- gas-phase dissociative ionization e⁻ + InH2(OEt) → InH(OEt) + H⁺ + 2 e⁻: ωB97M-V//ωB97X-D3(BJ) (remark: not checked against measurements) thermochemical threshold at 0 K 16.43 eV
- dissociative electron ionisation of an isolated AsCl₃ molecule into AsCl₂⁺, atomic chlorine and 2 outgoing electrons: CCSD(T)//ωB97X-D3(BJ) (remark: not checked against measurements) thermochemical threshold at 0 K 11.73 eV
- the gas-phase dissociative ionization e⁻ + PtBr3 → PtBr2⁺ + Br + 2 e⁻: r²SCAN-D4//ωB97X-D3(BJ) (remark: not checked against measurements; a ground state's spin is unsure) thermochemical threshold at 0 K 11.73 eV
- the gas-phase dissociative ionization e⁻ + CClBr2I → CBr2I + Cl⁺ + 2 e⁻: ωB97M-V//ωB97X-D3(BJ) thermochemical threshold at 0 K 15.90 eV
- dissociative electron ionisation of an isolated AsFBr molecule into AsBr⁺, atomic fluorine and 2 outgoing electrons: r²SCAN-D4//ωB97X-D3(BJ) (remark: not checked against measurements) thermochemical threshold at 0 K 13.18 eV
- gas-phase ion-pair formation e⁻ + ZrEtCl3 → ZrEtCl2⁺ + Cl⁻ + e⁻: CCSD(T)//ωB97X-D3(BJ) (remark: not checked against measurements) thermochemical threshold at 0 K 8.37 eV
- process LuH(g) + e⁻ → Lu(g) + H⁺(g) + 2e⁻: B2GP-PLYP-D3(BJ)//ωB97X-D3(BJ) (remark: not checked against measurements; includes a large, rough spin-orbit shift; an atom's spin-orbit lowering may be too small) thermochemical threshold at 0 K 16.65 eV
- the gas-phase dissociative ionization e⁻ + SiF(NH2)3 → SiF(NH2)2⁺ + NH2 + 2 e⁻: B2GP-PLYP-D3(BJ)//ωB97X-D3(BJ) (remark: not checked against measurements) thermochemical threshold at 0 K 11.13 eV
- dissociative electron capture by RhO to give Rh + O⁻ in the gas phase: r²SCAN-D4//ωB97X-D3(BJ) (remark: not checked against measurements; a ground state's spin is unsure; an atom's spin-orbit lowering may be too small) thermochemical threshold at 0 K 2.92 eV
- the gas-phase ion-pair formation e⁻ + Se(NH2)(NEtMe) → Se(NEtMe)⁺ + NH2⁻ + e⁻: CCSD(T)//ωB97X-D3(BJ) (remark: not checked against measurements) thermochemical threshold at 0 K 8.98 eV
- electron ionization of gaseous TaF₅(PH₃) with neutral loss of TaF₅ to leave PH₃⁺ and 2 free electrons: PBE0-D3(BJ)//ωB97X-D3(BJ) (remark: not checked against measurements) thermochemical threshold at 0 K 10.30 eV
- the gas-phase dissociative ionization e⁻ + AlCl(SMe) → AlCl + SMe⁺ + 2 e⁻: PBE0-D3(BJ)//ωB97X-D3(BJ) (remark: not checked against measurements) thermochemical threshold at 0 K 11.01 eV
- gas-phase dissociative ionization e⁻ + Ta(NtBu)H → TaH⁺ + NtBu + 2 e⁻: CCSD(T)//ωB97X-D3(BJ) (remark: not checked against measurements; a large triples correction; a ground state's spin is unsure; lacks the spin-orbit correction) thermochemical threshold at 0 K 13.44 eV
- the gas-phase ion-pair formation e⁻ + B(allyl)Cl2 → BCl2⁻ + allyl⁺ + e⁻: r²SCAN-D4//ωB97X-D3(BJ) (remark: not checked against measurements) thermochemical threshold at 0 K 10.58 eV
- dissociative electron capture by BaH to give Ba + H⁻ in the gas phase: r²SCAN-D4//ωB97X-D3(BJ) (remark: not checked against measurements) thermochemical threshold at 0 K 1.74 eV
- process e⁻ + Ge(SH) → Ge⁻ + SH (DEA, gas phase): CCSD(T)//ωB97X-D3(BJ) (remark: not checked against measurements) thermochemical threshold at 0 K 1.99 eV
- gas-phase dissociative electron attachment e⁻ + SbMe2(SMe) → SbMe(SMe)⁻ + CH3: r²SCAN-D4//ωB97X-D3(BJ) (remark: not checked against measurements) thermochemical threshold at 0 K 0.96 eV
- the gas-phase dissociative electron attachment e⁻ + SiH3(OAc) → SiH3 + OAc⁻: r²SCAN-D4//ωB97X-D3(BJ) (remark: not checked against measurements) thermochemical threshold at 0 K 1.49 eV
- OH⁻ formation from GeO(OH) by gas-phase DEA with loss of neutral GeO: CCSD(T)//ωB97X-D3(BJ) (remark: not checked against measurements) thermochemical threshold at 0 K -0.24 eV
- gas-phase dissociative ionization e⁻ + Mo(NMe2) → Mo + NMe2⁺ + 2 e⁻: CCSD(T)//ωB97X-D3(BJ) (remark: not checked against measurements; a ground state's spin is unsure; the ion is taken intact, though it has a lower isomer) thermochemical threshold at 0 K 11.18 eV
- gas-phase dissociative electron attachment e⁻ + InHEt2 → InHEt⁻ + C2H5: ωB97M-V//ωB97X-D3(BJ) (remark: not checked against measurements) thermochemical threshold at 0 K 1.19 eV
- gas-phase dissociative ionization e⁻ + InMe3(NCMe) → InMe3⁺ + MeCN + 2 e⁻, NCMe: acetonitrile: ωB97M-V//ωB97X-D3(BJ) (remark: not checked against measurements) thermochemical threshold at 0 K 8.52 eV
- gas-phase ion-pair formation e⁻ + SnH2Et → SnH2⁻ + C2H5⁺ + e⁻: PBE0-D3(BJ)//ωB97X-D3(BJ) (remark: not checked against measurements) thermochemical threshold at 0 K 8.50 eV
- gas-phase ion-pair dissociation e⁻ + CHF=CH → CHFC⁺ + H⁻ + e⁻, parent molecule: 2-fluorovinyl radical: PBE0-D3(BJ)//ωB97X-D3(BJ) (remark: not checked against measurements) thermochemical threshold at 0 K 14.52 eV